TlCu6S4 (I4/mmm) was studied in r²SCAN, from the optical spectrum, where its conduction-electron plasma energy equals 1.87 eV.